Relaxed structures from a DFT study of the recoil ejection of Br from the surface of initially bare amorphous HfO2, then modified (added HBr: 7.5 per nm²)

They can include metastable forms, forms that only their symmetry keeps from distorting, and reference structures, such as a clean host or a free molecule. Many lattices were held, and may come from another functional. Learned potentials proposed many of the starting structures, and made any amorphous part.

A slab (9 Br, 15 H, 28 Hf and 59 O atoms), relaxed in r2SCAN with the first 49 atoms held:
111
Lattice="11.0452 0 0 -0.3012 10.8186 0 0 0 28.3" pbc="T T F"
H 3.936 6.808 2
O 4.147 7.473 2.655
H 0.503 1.544 3.021
H 2.618 3.776 3.006
O 1.034 0.885 3.479
O 1.971 3.436 3.627
H 6.892 8.544 3.691
O 1.544 9.102 3.869
O 9.528 8.735 4.066
Hf 3.057 7.979 4.209
H 4.377 10.627 4.22
O 2.018 6.307 4.3
O 4.565 9.685 4.312
O 6.901 8.257 4.61
Hf -0.088 9.996 4.559
O 10.165 4.413 4.75
Hf 2.333 1.742 4.914
O 4.261 1.958 4.916
Hf 1.026 4.792 4.981
H 6.879 6.044 4.958
O 9.872 0.572 5.287
O 6.962 5.309 5.578
O 7.571 2.533 5.751
Hf 8.725 8.243 5.782
O 1.72 0.124 5.932
Hf 5.617 9.168 6.042
O 1.548 3.061 6.13
Hf 8.717 4.309 6.109
O 3.958 7.954 6.117
Hf 5.618 2.347 6.356
O 9.403 6.454 6.389
O 10.53 9.066 6.431
O 5.564 0.263 6.567
Hf 8.797 1.012 6.78
O 7.66 9.826 6.836
O 0.983 5.385 6.872
O 5.046 4.194 6.951
O 6.887 7.56 6.973
O 9.74 2.813 7.215
Hf 6.206 5.764 7.69
O 1.466 8.172 7.661
Hf 0.733 10.249 7.7
Hf -0.152 6.857 7.828
Hf 0.517 3.438 7.92
O 7.726 4.499 7.956
O 4.279 2.079 8.061
O 6.846 1.814 8.203
Hf 3.387 7.977 8.179
O 5.192 9.052 8.168
O 10.008 0.19 8.203
O 4.178 6.154 8.317
O 1.026 1.507 8.428
O 2.804 10.172 8.54
Hf 5.24 0.333 8.628
O 10.335 5.06 8.644
O 9.387 8.117 8.728
Hf 4.028 3.962 8.796
Hf 7.327 8.683 8.773
O 2.047 4.039 9.136
O 6.733 6.863 9.482
O 6.716 10.457 9.544
Hf 7.376 3.192 9.613
O 5.759 4.335 9.598
O 0.47 9.933 9.723
Hf 10.684 1.09 9.931
O 0.427 6.926 9.948
O 8.798 1.788 10.209
O -0.027 3.154 10.253
O 2.98 8.151 10.273
O 4.435 0.207 10.481
Hf 10.285 5.125 10.628
Hf 10.067 8.594 10.623
Hf 2.344 10.057 10.628
O 3.78 2.764 10.69
O 8.287 4.771 10.658
O 7.943 8.633 10.835
O 3.296 5.309 10.947
Hf 1.91 3.414 11.099
Hf 7.88 0.247 11.237
O 6.469 1.861 11.152
O 9.542 10.506 11.201
O 1.379 1.234 11.258
Hf 7.548 6.575 11.335
H 4.141 5.262 11.438
Hf 1.965 6.807 11.447
O 9.528 6.822 11.5
O 0.925 5.073 11.76
O 0.868 8.685 11.882
Hf 4.654 1.543 11.985
H 1.117 0.973 12.197
O 2.996 10.761 12.529
Br 5.867 5.017 12.806
H 0.731 9.072 12.788
Br 5.929 9.866 12.948
O 8.564 1.238 13.155
H 8.673 2.216 13.242
H 2.404 10.789 13.307
O 7.655 7.226 13.375
H 9.396 0.845 13.543
Br 2.82 3.01 13.591
Br 9.411 4.329 13.584
H 7.412 8.152 13.564
Br 2.83 7.155 13.771
O 5.647 1.832 13.947
Br 0.398 0.039 14.069
H 6.455 1.317 14.122
H 5.678 2.613 14.541
Hf 7.622 5.937 15.007
Br 5.852 7.318 16.064
Br 6.904 3.776 16.183
Br 9.53 6.796 16.296
